Formula & Space group & Case & Functional & Remark & Result \\
\hline
gaseous WCl5(OMe) & - & - & PBE0-D3(BJ) & - & dipole moment μ 3.74 D; energy of the highest occupied molecular orbital -8.74 eV; calculated HOMO–LUMO gap 3.97 eV; ZPE 128.9 kJ/mol; S° at T = 298 K 468 J/(mol K); harmonic frequency of the strongest IR band 369 cm^-1 \\
clean copper (111) surface & - & tetrakis(dimethylamido)hafnium adsorbed on a full inhibitor layer of (dimethylamino)dimethyl(octyl)silane (bound by SiMe2(nOct)(NMe2) → SiC12H28N* + ½ H2; 1.3 per nm²), 1.48 nm² supercell & transition-state theory on r²SCAN+rVV10 & not checked against measurements; with estimated vibrations & Arrhenius activation energy Ea,des for desorption of the intact molecule, T = 250 °C 0.64 eV; log10(A_des / s⁻¹) for molecular desorption at 250 °C 19.1; lg(k_des/s⁻¹), molecular desorption, T = 150 °C 11.4; lg(k_des/s⁻¹), molecular desorption, T = 250 °C 12.9 \\
bare Ru(0001) versus amorphous HfO2 with 6.7 OH per nm² & - & initial uptake of tetrakis(dimethylamido)hafnium after the inhibitor 1,2,4-triazole (100 Pa; a full layer wherever it stays), precursor at 10 Pa & transition-state theory on r²SCAN+rVV10 (no better than guessing on published processes) & this method missed its lab check on sticking probabilities; first steps on ideal surfaces, not a film's selectivity; one patch of a glass that a learned potential made; the limits are for a further step that takes 1 s or no time; this approach missed its lab check on selectivity; uptake on Ru(0001) may be too high & lower bound on the orders of magnitude by which uptake is faster on Ru(0001) than on HfO2 at 150 °C -2.0; upper bound on log10 of the uptake-rate ratio, Ru(0001) to HfO2, at 150 °C 0.2 \\
fluorine-on-oxygen substitutional defect in InGaZnO4 (amorphous, low density, 4.75 g/cm³) & - & original O-site coordination: 1 Ga + 2 In at 1.83, 2.10 and 2.21 Å, respectively & DFT-HSE06 & a learned potential made the glass; not checked against measurements; one site in one model & energy of reaction of ½F2 with the oxygen vacancy of charge 0 to give a filled site of charge +1 (Fermi level at the bottom of the conduction band, negative if energetically favourable) -3.60 eV; energy of reaction of ½F2 with the oxygen vacancy of charge +2 to give a filled site of charge +1 (Fermi level at the bottom of the conduction band, negative if energetically favourable) -5.14 eV \\
non-crystalline In–Ga–Zn oxide with [In]:[Ga]:[Zn] = 4:1:1 & - & In atom (bonded to 5 O at 2.04 to 2.22 Å), no defects, quench #3 & LAK on r²SCAN geometries & such values missed their lab check, which had only other elements; a learned potential made the glass & C_Q (e²qQ/h) of ¹¹⁵In -298 MHz \\
β-Ga2O3 & C2/m & Ca on Ga's site, octahedral Ga site, charge -1 & DFT-r2SCAN & - & distance from Ca to each of its 5th through 6th closest O neighbors 2.31 Å; Ca–O stretching force constant for the 5th to 6th nearest O atoms 3.4 eV/Å² \\
one Ca atom on free-standing graphene with a divacancy whose 4 rim atoms are each terminated by one H & - & transition-state structure for through-plane migration across the sheet & r²SCAN+rVV10 & - & vertical distance from the sheet midplane 0.00 Å; atoms-in-molecules (AIM) charge on Ca 1.48 e; shortest Ca–H interatomic distance 2.21 Å; shortest Ca–C interatomic distance 2.33 Å; deformation energy of the sheet 2.99 eV \\
the reaction Al(dmap)(CH3)* → Al(dmap)* + CH3* on Ni(111) & - & dmap: 1-dimethylamino-2-propoxide & harmonic transition-state theory on RPBE//rev-vdW-DF2 & - & log₁₀ of the forward rate constant kf (s⁻¹) at 200 °C 9.2; log₁₀ of the forward rate constant kf (s⁻¹) at 300 °C 9.8; log₁₀ of the forward rate constant kf (s⁻¹) at 400 °C 10.2; log10 of the backward rate constant in site⁻¹ s⁻¹ at 300 °C and unit coverages 6.3 \\
an adlayer of atomic Br on Mo(111) & - & 1.2 nm² cell & rev-vdW-DF2 & the surface itself rearranges; at best metastable in rev-vdW-DF2 & work function at a coverage of 11.6 per nm² 5.75 eV; q_Bader per adsorbate (average, 11.6 nm⁻²) -0.41 e \\
t-phase ZrO2 (space group P42/nmc) with 6.25 cation% Ce & - & +2% biaxial strain relative to the polar phase's (111) plane, lowest-energy orientation for this phase, one Zr30Ce2O64 SQS cell & r²SCAN+rVV10 & not checked against measurements & average high-frequency dielectric constant ε∞ 5.18 \\
clean ruthenium (0001) surface & - & reaction [C2H3O2]* + Ru(EtCp)2 → EtCp* + [C2H3O2]Ru(EtCp)* (Ru(EtCp)2 = bis(ethylcyclopentadienyl)ruthenium) at a full inhibitor layer of acetic acid (bound by AcOH → C2H3O2* + ½ H2; 7.6 per nm²), less one molecule per cell,, at a gas pressure of 10 Pa, in a 1.57 nm² simulation cell & transition-state theory on optB88-vdW//r²SCAN+rVV10 & not checked against measurements; from a constrained structure, not a true saddle; the final products' energy is unknown; with estimated vibrations & base-10 logarithm of the per-site net rate in s⁻¹ at 150 °C, assuming no competing reactions -46.4; base-10 logarithm of the per-site net rate in s⁻¹ at 250 °C, assuming no competing reactions -37.8; base-10 logarithm of the per-site net rate in s⁻¹ at 350 °C, assuming no competing reactions -32.0 \\
acid hydrolysis of the Si–N bond in the silicon nitride cluster model Si(NHSiH3)2(NH2)-NH2 by H3O⁺ in aqueous solution & - & with 3 extra explicit water molecules and 1 M etchant, via an associative route & r²SCAN-D4/SMD//B3LYP-D4 & this method missed its lab check; the vibrations don't confirm a saddle & activation free energy from the separated reactants to the first transition state (Si–O bond formation) at 25 °C 6.8 kJ/mol \\